amorphous InGaZnO4, Zn atom (neighbours O at 2.00, 2.12, 2.14 and 2.15 Å; H at 1.72 Å; nearest metal In at 3.07 Å; 1.72 Å from the defect) at an O vacancy holding two H (charge +2; as one H on metal and a hydroxyl; the missing O was bonded to 2 Ga and 1 Zn; nearest metals Ga at 2.0 Å, Zn at 2.1 Å, Ga at 2.5 Å, Ga at 3.1 Å and In at 3.4 Å); r²SCAN (remark: such values missed their lab check; a learned potential made the glass); ⁶⁷Zn C_Q 17.4 MHz; electric field gradient asymmetry parameter 0.67